Calculated properties

RPBE-D3//r2SCAN+rVV10 predicts that SiCl4 on clean monoclinic WO3(001) (molecularly adsorbed at 0.92 per nm²) (remark: not checked against measurements) has an energy of adsorption, negative when adsorption is favorable of -0.44 eV.

r2SCAN ΔSCF on r2SCAN+rVV10 geometries predicts that an N atom (in C2H6N; bonded to 2 C, and to 2 Mo of the surface) of the adsorbed product of the step SiMe3(NMe2) → SiMe3* + NMe2* on O-covered Mo(110) (0.50 ML, threefold sites, 2×1) (adsorption density 0.89 nm⁻²) (remark: not checked against measurements; the product may have lower forms) has a N 1s core-level shift vs. N bound to 2 C and Si in gas-phase DMATMS after adding the work function of the adsorbate-free surface of -0.44 eV, an initial-state contribution to the N 1s core-level shift relative to N bonded to 2 C and Si in gas-phase SiMe3(NMe2), with the work function of the adsorbate-free surface added of 2.55 eV and a final-state contribution to the N 1s core-level shift relative to N bonded to 2 C and Si in gas-phase SiMe3(NMe2) (work function of the adsorbate-free surface added) of -2.99 eV.

r2SCAN + harmonic transition-state theory predicts that a threefold-coordinated Si with two C and one N neighbours and an unpaired dangling bond, near the nitrided SiO2/4H-SiC(11-20) interface (0.6 Å into the 4H-SiC from interface 1, total charge 0, reaction: Si-H + HCl → Si-Cl + H2) (remark: one path at one site in one model; only H's modes are counted; no tunnelling; not checked against measurements) has a hydrogen/deuterium rate ratio of the forward reaction at 125 °C of 2.7, a hydrogen/deuterium rate ratio of the forward reaction at 400 °C of 2.0, a kr,H/kr,D at 125 °C of 2.6 and a kr,H/kr,D at 400 °C of 2.2.

r2SCAN+rVV10 gives InCp adsorbed on hydroxylated bixbyite In2O3(111), with 3.4 bridging OH per nm² (molecularly adsorbed at 0.56 per nm²) a shortest adsorbate-surface C(ads)···In(surf) contact (non-bonded) of 2.98 Å and a largest change in indium-carbon bond length on adsorption of 0.012 Å.

HSE06+D3(BJ)//r2SCAN+rVV10 predicts that Ir_2 on α-cristobalite SiO2(101) with 4.9 F/nm² (lowest-lying isomer found, unreacted with the support) (remark: the same calculation in r2SCAN+rVV10 missed its lab check; rests on an intact structure that is metastable against reacting with the surface) has an energy released per atom on forming the adsorbed cluster from free gas-phase atoms (positive if exothermic) of 2.13 eV.

HISS gives the F–H complex (F_i–H_i) in IGZO [P2/m] (cation-ordered cell, M = 1 μB at charge +1, M = 0 μB at charge 0) (remark: the same atoms are lower as another defect) an offset ΔQ of the potential energy curve minima for charge states +1 and 0 of 3.25 amu^½ Å and a largest atomic displacement between the +1 and 0 charge states of 0.29 Å.

harmonic transition-state theory on RPBE//rev-vdW-DF2 gives Mo(NH)Br3* → MoBr3* + NH* on the Mo/N-terminated β-Mo2N(001) surface (remark: the program warned about an electronic state; a reactant or product has no intact minimum) a log10 of the forward rate constant in s⁻¹ at 200 °C of -0.8, a log10 of the forward rate constant in s⁻¹ at 300 °C of 1.7 and a log10 of the forward rate constant in s⁻¹ at 400 °C of 3.4.

DFT (r2SCAN) predicts that the 12 O atoms (those within 4 Å of the defect) at interstitial H (charge -1; as H on metal; nearest metals In at 1.8 Å, In at 2.2 Å, In at 2.5 Å, In at 3.0 Å and In at 3.2 Å) in amorphous In-Ga oxide (In:Ga = 2:1) (remark: not checked against measurements; a learned potential made the glass; usually not the lowest form at this charge; includes a lasting rearrangement of the glass; without the cell's charged background, about 0.2 eV higher per unit of positive charge) has a mean initial-state O 1s core-level shift (CLS) in binding energy vs. the same atoms without the defect of 0.06 eV.

DD-PBE0 on r2SCAN+rVV10 geometries gives anatase TiO2 with 1 Y for Ti and 1 F for O in 16 formula units (lowest arrangement found, stress-free, space group Pm) (remark: not checked against measurements) a calculated band gap Eg of 3.61 eV.

rev-vdW-DF2 gives Ti(NMe2)4 adsorbed on bare W(110) (molecularly adsorbed at 0.88 per nm²) (remark: at best metastable, as a reacted form is lower in r2SCAN+rVV10) a shortest bond from adsorbate N to surface W of 2.24 Å.

DFT (r2SCAN) predicts that an O atom (bonded to 4 In; 2.36 Å from the defect) at an O vacancy (charge +2; the missing O was bonded to 4 In; nearest metals In at 2.1 Å, In at 2.4 Å, In at 2.5 Å, In at 2.6 Å and Zn at 3.7 Å) in amorphous 5:1:3 indium-gallium-zinc oxide (remark: not checked against measurements; a learned potential made the glass; without the cell's charged background, about 0.2 eV higher per unit of positive charge; with the core hole its sign may differ) has an initial-state O 1s core-level shift (CLS) from the mean O binding energy in the defect-free film of 0.45 eV and a ΔEB(O 1s, initial state) with respect to the same site in the defect-free cell of 0.21 eV.

scalar-relativistic PBE0 gives the Cd–I pair (neutral atoms, isolated) (lowest state found, E(AB) − E(A) − E(B)) (remark: not checked against measurements) a V(r = 0.35 Å) of 9349.6 eV, a V(r = 0.4 Å) of 6513.9 eV, a V(r = 0.45 Å) of 4730.8 eV, a V(r = 0.5 Å) of 3513.8 eV, a V(r = 0.6 Å) of 1993.0 eV and a V(r = 0.7 Å) of 1162.7 eV.

LAK ΔSCF on r2SCAN geometries predicts that a random atom in amorphous 2:1:3 indium-gallium-zinc oxide (no defects introduced) (remark: not checked against measurements; a learned potential made the glass) has an average O 1s BE shift for the 4 sites with 3 In and 1 Zn nearest neighbors (vs. the O mean in the defect-free film) of -0.06 eV, an O 1s XPS binding-energy shift from the element's average in the defect-free film (mean over the 3 sites with a bonding environment of 1 In, 1 Ga and 2 Zn) of 0.09 eV, a mean Zn 2p core-level binding-energy shift over 4 sites (relative to the Zn mean in the defect-free film) of 0.25 eV, a Zn 2p BE shift vs. the defect-free film's Zn mean (lowest of 4 sites) of -0.04 eV, a maximum ΔEB(Zn 2p) over 4 sites, referenced to the mean for Zn in the defect-free film of 0.90 eV and a 1σ spread of the Zn 2p core-level binding-energy shift over 4 sites of 0.44 eV.

DFT (PBEsol) gives Zr-substituted perovskite SrTiO3 (1 Zr on Ti sites per 4 formula units) ((111) film clamped to the lattice of SrRuO3, space group P1, pseudocubic axes a ≤ b ≤ c) (remark: not checked against measurements; for one orientation of the dopants; the cell is polar, so this may be a frozen ferroelectric's response; omits the quantum motion that keeps real SrTiO3 non-polar; includes local shifts around the defects) a polarization estimated from nominal ionic charges of 10.9 μC/cm².

HSE06-D3//r2SCAN+rVV10 gives RuCp2 adsorbed on fluorinated anatase TiO2(101), with 5.2 terminal F and 5.2 bridging F per nm² (coverage 0.86 per nm², intact) (remark: not checked against measurements; the program warned about an electronic state; the gap nearly closes, so it's sensitive to the cell and method) an energy of adsorption, negative when adsorption is favorable of -0.68 eV.

r2SCAN + a Boltzmann size-effect model predicts that delta-Ni2Al3 (J ⟂ [-12-10] within the (10-10) surface plane, single crystal, Fuchs-Sondheimer-type diffuse surfaces with p = 0) (remark: not checked against measurements; its bulk resistivity comes from a calculation that missed its lab check) has a film resistivity ρ at t = 5 nm, T = 295 K of 18.3 μΩ·cm, a film resistivity ρ at t = 10 nm, T = 295 K of 13.2 μΩ·cm and a film resistivity ρ at t = 20 nm, T = 295 K of 10.1 μΩ·cm.